Task: estimate the spin-polarised G0W0@HSE06 (with r2SCAN+U's spin-orbit coupling added) result for V$_4$O$_7$F$_5$ [P1].
Answer: conduction band edge spin splitting (HSE06+G0W0 with SOC) 0.00 eV, G0W0(HSE06) quasiparticle gap including SOC 2.91 eV and HSE06+G0W0+SOC energy of the lowest empty d level relative to the conduction band minimum 0.00 eV

Q: What does spin-polarised G0W0@HSE06 (with r2SCAN+U's spin-orbit coupling added) give for Al$_2$VO$_5$ [Cmcm]?
A: The conduction band edge spin splitting (HSE06+G0W0 with SOC) is 0.68 eV, the G0W0(HSE06) quasiparticle gap including SOC is 2.82 eV and the HSE06+G0W0+SOC energy of the lowest empty d level relative to the conduction band minimum is 0.00 eV.

Q: What does spin-polarised G0W0@HSE06 (with r2SCAN+U's spin-orbit coupling added) give for MgV$_2$O$_5$ [Cmcm]?
A: The conduction band edge spin splitting (HSE06+G0W0 with SOC) is 0.00 eV, the G0W0(HSE06) quasiparticle gap including SOC is 4.74 eV and the HSE06+G0W0+SOC energy of the lowest empty d level relative to the conduction band minimum is 0.00 eV.

Task: estimate the spin-polarised G0W0@HSE06 (with r2SCAN+U's spin-orbit coupling added) result for Ba$_3$Fe$_2$O$_6$ [I4/mmm].
Answer: conduction band edge spin splitting (HSE06+G0W0 with SOC) 0.00 eV, G0W0(HSE06) quasiparticle gap including SOC 3.48 eV and HSE06+G0W0+SOC energy of the lowest empty d level relative to the conduction band minimum 0.00 eV

Q: What does spin-polarised G0W0@HSE06 (with r2SCAN+U's spin-orbit coupling added) give for ZnNi$_4$O$_8$ [R$\bar{3}$m]?
A: The conduction band edge spin splitting (HSE06+G0W0 with SOC) is 0.00 eV, the G0W0(HSE06) quasiparticle gap including SOC is 1.63 eV and the HSE06+G0W0+SOC energy of the lowest empty d level relative to the conduction band minimum is 0.00 eV.

Q: What does spin-polarised G0W0@HSE06 (with r2SCAN+U's spin-orbit coupling added) give for Ca$_2$V$_3$O$_8$ [C2/m]?
A: The conduction band edge spin splitting (HSE06+G0W0 with SOC) is 0.50 eV, the G0W0(HSE06) quasiparticle gap including SOC is 2.85 eV and the HSE06+G0W0+SOC energy of the lowest empty d level relative to the conduction band minimum is 0.00 eV.

Q: What does spin-polarised G0W0@HSE06 (with r2SCAN+U's spin-orbit coupling added) give for Cs$_2$Cu$_3$NiF$_{10}$ [P$\bar{1}$]?
A: The conduction band edge spin splitting (HSE06+G0W0 with SOC) is 1.70 eV, the G0W0(HSE06) quasiparticle gap including SOC is 6.30 eV and the HSE06+G0W0+SOC energy of the lowest empty d level relative to the conduction band minimum is 0.00 eV.

Q: What does spin-polarised G0W0@HSE06 (with r2SCAN+U's spin-orbit coupling added) give for Mg$_4$VO$_5$ [I4/m]?
A: The conduction band edge spin splitting (HSE06+G0W0 with SOC) is 0.00 eV, the G0W0(HSE06) quasiparticle gap including SOC is 4.29 eV and the HSE06+G0W0+SOC energy of the lowest empty d level relative to the conduction band minimum is 1.77 eV.

Task: estimate the spin-polarised G0W0@HSE06 (with PBEsol+U's spin-orbit coupling added) result for LiNi3O4 [C2/m].
Answer: conduction band edge spin splitting (HSE06+G0W0 with SOC) 0.66 eV, G0W0(HSE06) quasiparticle gap including SOC 1.97 eV and HSE06+G0W0+SOC energy of the lowest empty d level relative to the conduction band minimum 0.00 eV

Task: estimate the spin-polarised G0W0@HSE06 (with r2SCAN+U's spin-orbit coupling added) result for Li$_2$VF$_5$ [C2/c].
Answer: conduction band edge spin splitting (HSE06+G0W0 with SOC) 0.00 eV, G0W0(HSE06) quasiparticle gap including SOC 6.49 eV and HSE06+G0W0+SOC energy of the lowest empty d level relative to the conduction band minimum 0.00 eV